Formula, System, Theory, Remark, log₁₀ of the forward rate constant kf (s⁻¹) at 200 °C, log₁₀ of the forward rate constant kf (s⁻¹) at 300 °C, log₁₀ of the forward rate constant kf (s⁻¹) at 400 °C
the reaction (CH3)3CNH2* → CH3C(CH2)(CH3)NH2* + H* on Ir(111) precovered with 2.9 CH2CHCH2 per nm², 1.03 nm² cell, harmonic transition-state theory on r2SCAN+rVV10//rev-vdW-DF2, "the same calculation in rev-vdW-DF2 missed its lab check on clean surfaces' barriers; may be too fast, as any rise to the separated fragments isn't counted", 6.6, 7.6, 8.3